{"compound": "SiAs4Se8", "space_group": "#5", "method": "HSE06+D3", "atomic volume [Å3/atom]": 26.1}
{"compound": "Zr24P8H", "space_group": "P2", "method": "r2SCAN+rVV10", "enthalpy of formation [eV atom⁻¹]": -0.96}
{"compound": "BaSr2O3", "space_group": "P-3m1", "method": "r2SCAN meta-GGA", "elongation of the equilibrium crystal habit": 1.01, "flatness of the equilibrium crystal habit": 1, "dominant facet family's share of the equilibrium crystal shape (ECS) area [%]": 100, "area-weighted mean surface energy from the Wulff construction [J/m²]": 0.51, "formation energy ΔE_f for a 5 nm crystallite [eV atom⁻¹]": -2.803, "Wulff crystal sphericity": 0.81}
{"compound": "Mg2AsN3", "space_group": "#36", "system": "ion: Cu, by: interstitial, directions: 1", "method": "a search for hops corrected in HSE06 (with a learned potential, which alone relaxed some or all structures)", "HSE06-calculated migration energy E_m of Cu_i along the easiest route [eV]": 0.286}
{"compound": "CuK2P4O12", "space_group": "#9", "measured": "density 2.91 g/cm³ (single crystal, X-ray diffraction)", "method": "r2SCAN meta-GGA", "density [g/cm3]": 2.92, "energy relative to competing phases [meV per atom]": -11, "cohesive energy per atom [eV atom⁻¹]": 5.04}
{"compound": "AgCu2NbSe4", "space_group": "P-42m", "method": "HSE06 hybrid DFT", "atomic volume [Å3/atom]": 25.8}
{"compound": "Ag2BaSiTe4", "space_group": "#23", "method": "r2SCAN meta-GGA", "atomic volume [Å3/atom]": 32.6}
{"compound": "CuTe7Se8O32", "space_group": "P1", "method": "r2SCAN meta-GGA", "atomic volume [Å3/atom]": 15.5}